Calculated properties

## reaction Ir(C2H4)2(acac)* + H* → Ir(C2H4)2* + Hacac* on Ir(111), Hacac: acetylacetone (enol), acac: acetylacetonate
rev-vdW-DF2 results
remark: this method missed its lab check; only an estimate, as no saddle converged
barrier height from the separately adsorbed reactants: 0.37 eV

## gas-phase reaction GaH(NMe2)2 → GaH(NMe2) + NMe2
a collision-limit estimate on r²SCAN-D4//PBE0-D3(BJ) results
remark: not checked against measurements
upper bound on log10(k∞/s⁻¹) at 200 °C: -11.7
upper bound on log10(k∞/s⁻¹) at 300 °C: -6.2
upper bound on log10(k∞/s⁻¹) at 400 °C: -2.3

## gas-phase reaction CoMe(CO)4 → CoMe(CO)3 + CO
PBE0-D3(BJ) results
interatomic distance from cobalt to the carbon atom of the leaving ligand in the reactant: 1.779 Å
Wiberg-Mayer bond order to the leaving group (total): 0.66
k_rel (relaxed force constant) of the bond undergoing dissociation: 249 N/m
net Bader charge on the leaving group in the reactant: -0.12 e
vertical bond dissociation energy, electronic energy only: 180 kJ/mol

## third intermediate in the aqueous cleavage of the Si-N bond of Si(NH2)3-NHSiH3 (a cluster model of silicon nitride) by water, 3 further explicit waters, in pure water, associative path; at this point: adduct
B3LYP-D4/C-PCM results
d(Si–N) for the bond to the leaving group: 2.056 Å
Si-O bond length (entering group): 1.611 Å
angle between the newly bound group and the leaving group at the reaction center: 90 degrees

## Cu3Al (Pmmn, orthorhombic), Al_Cu defect, Cu 2b site, a < b
RPBE + defect scattering theory results
remark: not checked against measurements
direction-averaged residual resistivity per atomic percent in the dilute limit: 2.23 μΩ cm per at.%

## one Rh atom on free-standing graphene with a divacancy whose 4 rim atoms each carry one H, at the transition state for passing through
r²SCAN+rVV10 results
out-of-plane distance from the centre plane of the sheet: 1.07 Å
Bader charge on the Rh atom: 0.33 e
m_Hirshfeld(Rh): 0.35 Bohr magnetons
M_tot: 1 Bohr magnetons
shortest Rh-H distance: 1.79 Å
shortest Rh-C distance: 2.01 Å

## gaseous WCpH2⁻, triplet, anion of: (cyclopentadienyl)dihydridotungsten
PBE0-D3(BJ)//ωB97X-D3(BJ) results
relative electronic energy of the quintet state (triplet = 0): 0.13 eV

## m-HfO2 (010) slab in vacuum (P21/c, 5 cation layers), before adsorption
r²SCAN+rVV10 results
remark: not checked against measurements; it may have no barrier to the lower form; only metastable; the k-mesh can miss a band edge
χ (from bulk CBM, face with higher E_vac): 3.71 eV
bulk-based EA of the surface with the lower E_vac: 3.64 eV

## amorphous InGaZnO4 of low density (5.24 g/cm³), O atom (bonded to 1 In, 2 Ga and 1 Zn; to 1 In and 2 Ga without the defect; 2.95 Å from the defect) at an O vacancy holding one H (charge -1; as H on metal; the missing O was bonded to 2 In and 1 Zn; nearest metals In at 1.6 Å, In at 1.8 Å, Zn at 2.2 Å, Zn at 2.6 Å and In at 3.4 Å)
r²SCAN results
remark: such values missed their lab check; a learned potential made the glass; metals trap two of the electrons, and in HSE06 such forms are almost never as stable as charge +1
¹⁷O quadrupole coupling constant (C_Q): -3.34 MHz
EFG asymmetry parameter η: 0.58

## clean NiAl(110) surface, C atom (bonded to 3 H and C; one of 3 alike) of intact adsorbed tBuNH2, coverage 1.08 × 10¹⁴ cm⁻²
PBEsol ΔSCF on r²SCAN+rVV10 geometries results
remark: not checked against measurements; the hole is probably overscreened in this small cell
core-level C 1s binding-energy shift (relative to C bonded to 3 H and C in gaseous tBuNH2, after adding the adsorbate-free surface's work function): -0.49 eV

## reaction Al(MeCp)Cl* → AlCl* + (MeCp)* on Al/Sc-terminated Al3Sc(111)
rev-vdW-DF2 results
remark: this method puts whole depositions too far uphill
reaction energy with each species adsorbed separately: -0.55 eV

## an isolated pair of neutral Xe and Os atoms, lowest electronic state found, spin-unrestricted
scalar-relativistic r²SCAN results
⟨S²⟩ at 1.5 Å: 2.01
⟨S²⟩ at 1.6 Å: 2.01
⟨S²⟩ at 1.8 Å: 2.01
⟨S²⟩ at 2 Å: 2.01
⟨S²⟩ at 2.2 Å: 1.00
⟨S²⟩ at 2.4 Å: 6.01

## amorphous ternary oxide containing indium and gallium in a mole ratio of 1 to 5, O atom (bonded to 3 Ga; to 1 In and 2 Ga without the defect; 3.76 Å from the defect) at interstitial H (charge -1; as a hydroxyl; nearest metals Ga at 2.5 Å, In at 2.5 Å, Ga at 2.5 Å, Ga at 2.8 Å and In at 2.9 Å)
r²SCAN results
remark: not checked against measurements; a learned potential made the glass; metals trap two of the electrons, and in HSE06 such forms are almost never as stable as charge +1; without the cell's charged background, about 0.2 eV higher per unit of positive charge; with the core hole its sign may differ
O 1s XPS binding energy shift (initial-state approximation) referenced to the mean of all O sites in the defect-free film: -0.42 eV
change in the atom's initial-state O 1s binding energy on introducing the defect: -0.37 eV

## gas-phase dissociative electron attachment e⁻ + SnMe2I → SnMe2⁻ + I
B2GP-PLYP-D3(BJ)//ωB97X-D3(BJ) results
remark: not checked against measurements
minimum energy thermochemically required for the reaction at 0 K: 1.15 eV

## Cl-covered Si(100) at 8.5 Cl atoms/nm², starting from the clean p(2×2) buckled-dimer surface, removal of one surface atom as SiCl4(g), 1.18 nm² surface cell
RPBE//r²SCAN+rVV10 results
remark: not checked against measurements; a rebuilt layer, which a real surface needn't reach; an upper bound
lowest-energy removal cost among the sites examined, any ligands taken off the surface: 0.81 eV

## a Ga vacancy with added 2 H near the interface of amorphous Al2O3 on amorphous InGa3Zn2O8, 2.2 Å into the amorphous InGa3Zn2O8 from interface 1
HSE results
remark: one site in one model; a metastable level; the glass itself may hold the carrier; includes a wider rearrangement of the stack; this method missed its lab check
(+1/0) charge transition level above the a-InGa3Zn2O8 VBM: 2.51 eV

## P–La pair (neutral atoms, isolated), lowest electronic state found, head-on collision, vs. center-of-mass energy
scalar-relativistic LDA results
remark: not checked against measurements
minimum interatomic separation R_min in a collision at 1000 eV: 0.571 Å
minimum interatomic separation R_min in a collision at 3000 eV: 0.3863 Å

## dissociation of adsorbed CH2CHC to adsorbed CHCHC and H on Sc/Si-terminated ScSi(010) (unit cell with c < a < b)
rev-vdW-DF2 results
C-H bond length in the transition state (breaking bond): 1.65 Å
magnitude of the TS imaginary frequency with the slab atoms held fixed: 1073 1/cm
q_ads(TS), net Bader charge: -2.23 e
change in forward activation energy on including zero-point energy: -0.14 eV

## the gas-phase dissociative electron attachment e⁻ + SiCl2(CO) → SiCl(CO)⁻ + Cl
PBE0-D3(BJ)//ωB97X-D3(BJ) results
remark: not checked against measurements
minimum energy thermochemically required for the reaction at 0 K: 1.93 eV

## clean Rh(111) surface, surface Rh atom (bonded to 9 Rh, and to Cl of the adsorbate; 0.1 Å above the adsorbate-free surface's top heavy atom; one of 4 alike) beside intact adsorbed TaCl5, coverage 1.01 × 10¹⁴ cm⁻²
r²SCAN on r²SCAN+rVV10 geometries results
ground-state partial charge on Rh from Bader analysis: 0.05 e
net Bader charge of the core-ionized rhodium atom, core-hole charge included: -0.07 e
difference between the highest and lowest initial-state Rh 3d5/2 shifts of like atoms: 0.06 eV

## Ru (P63/mmc), jump of one solute Re atom into a neighboring Ru vacancy, 2.7 Å jump with fractional vector 1, 1, 0
r²SCAN results
remark: not checked against measurements
forward hop barrier: 2.55 eV

## amorphous In-Ga-Zn-O (In:Ga:Zn = 4:1:1), O atom (bonded to 2 In and 1 Zn; 3.89 Å from the defect) at interstitial H (charge -1; as a hydroxyl; nearest metals In at 2.4 Å, Zn at 2.6 Å, In at 2.8 Å, In at 2.8 Å and In at 3.1 Å)
r²SCAN results
remark: not checked against measurements; a learned potential made the glass; metals trap two of the electrons, and in HSE06 such forms are almost never as stable as charge +1; includes a lasting rearrangement of the glass; without the cell's charged background, about 0.2 eV higher per unit of positive charge; with the core hole its sign may differ
O 1s XPS binding energy shift (initial-state approximation) referenced to the mean of all O sites in the defect-free film: -0.14 eV
change in the atom's initial-state O 1s binding energy on introducing the defect: 0.25 eV

## clean W(110) surface, reaction MoCp2H2 → MoH(C5H5)2* + H* (MoCp2H2 = bis(cyclopentadienyl)dihydridomolybdenum) at a full inhibitor layer of butanethiol (bound by BuSH → C4H9* + S* + ½ H2; 2.7 per nm²), less one molecule per cell,, 1.48 nm² supercell
r²SCAN+rVV10 results
remark: not checked against measurements; the inhibitors move aside, over an unknown barrier
transition-state energy relative to the separated reactants: -2.25 eV
activation barrier relative to the adsorbed state: 0.46 eV
ΔETS, inhibited minus uninhibited surface, each at its best site: 2.81 eV
reaction energy before product desorption, relative to the separated reactants: -3.11 eV

## gas-phase ion-pair formation e⁻ + ZrCl3(Me-amd) → ZrCl3⁺ + Me-amd⁻ + e⁻, Me-amd: N,N'-dimethylacetamidinato
ωB97M-V//ωB97X-D3(BJ) results
remark: not checked against measurements
minimum energy thermochemically required for the reaction at 0 K: 10.93 eV

## model SiOCH: methylated a-SiO2, 2.8 Si-CH3 nm⁻², 1.4 OH nm⁻², tris(acetylacetonato)iridium adsorbed on a full inhibitor layer of (dimethylamino)trimethylsilane (bound by SiMe3(NMe2) + H* → SiC3H9* + C2H7N; 0.7 per nm²), 1.45 nm² supercell
ωB97M-V//r²SCAN+rVV10 results
remark: not checked against measurements; crowded by its periodic images; one patch of a glass that a learned potential made; the slab may have a lower form
non-dissociative adsorption energy (negative if bound): -1.16 eV

## gaseous SiH3(OCH2CF3), name: (2,2,2-trifluoroethoxy)silane
ωB97M-V//ωB97X-D3(BJ) results
remark: not checked against measurements
vertical ionisation energy (VIE): 11.13 eV
adiabatic ionisation energy (cation relaxes to weakly associated fragments): 10.35 eV

## gas-phase ion-pair formation e⁻ + TiCp2Me → TiCp2⁺ + CH3⁻ + e⁻
PBE0-D3(BJ)//ωB97X-D3(BJ) results
remark: not checked against measurements
minimum energy thermochemically required for the reaction at 0 K: 7.88 eV

## Kr–Au pair (neutral atoms, isolated), lowest-lying state found, classical elastic scattering, repulsive part of the interaction, Kr initially at rest, vs. Au lab kinetic energy
scalar-relativistic r²SCAN results
remark: not checked against measurements
stopping cross section due to elastic nuclear collisions at 335 eV: 716 eV Å²
stopping cross section due to elastic nuclear collisions at 1005 eV: 1400 eV Å²
stopping cross section due to elastic nuclear collisions at 3350 eV: 2680 eV Å²
stopping cross section due to elastic nuclear collisions at 10051 eV: 4410 eV Å²

## F-terminated rutile SnO2(110) (terminal F: 4.7 nm⁻², bridging F: 4.7 nm⁻²), surface O atom (bonded to 3 Sn; 3.3 Å below the surface's top heavy atom; one of 6 alike)
r²SCAN+rVV10 results
smallest bond length d(O–Sn): 2.03 Å
largest bond length d(O–Sn): 2.06 Å

## interstitial H atom in the vicinity of the a-HfO2/a-SiO2 interface, d = 0.4 Å from interface 2 into a-SiO2, bonding: 1 O (q = +1), 1 Si (q = -1), EF = VBM of a-HfO2, reference: molecular H2
HSE results
remark: one site in one model; not converged with the cell's size; its depth differs with its charge; not checked against measurements
E_f (q = -1): 4.05 eV

## amorphous In-Ga-Zn-O (In:Ga:Zn = 1:3:6), O atom (bonded to 1 In, 1 Ga and 1 Zn; to 1 In and 2 Zn without the defect; 2.78 Å from the defect) at an O vacancy holding one H (charge +1; as H on metal; the missing O was bonded to 1 In, 2 Ga and 1 Zn; nearest metals Ga at 1.8 Å, Zn at 1.9 Å, In at 2.6 Å, Ga at 2.9 Å and Ga at 3.3 Å)
r²SCAN results
remark: such values missed their lab check; a learned potential made the glass; includes a lasting rearrangement of the glass
¹⁷O quadrupole coupling constant (C_Q): 5.43 MHz
EFG asymmetry parameter η: 0.20

## Ge(111), with one Cl on each top Ge atom, etch step (*Ge)3GeCl + MeOH(g) → (*Ge)3Ge(OCH3) + HCl(g) (MeOH replacing Cl), 1.25 nm² cell
r²SCAN+rVV10 results
Ge-O distance at the transition state (a bond that the reaction forms): 2.00 Å
Cl-H distance at the transition state (a bond that the reaction forms): 1.86 Å
oxygen–hydrogen separation in the transition state for the bond that breaks: 1.02 Å
germanium–chlorine separation in the transition state for the bond that breaks: 2.84 Å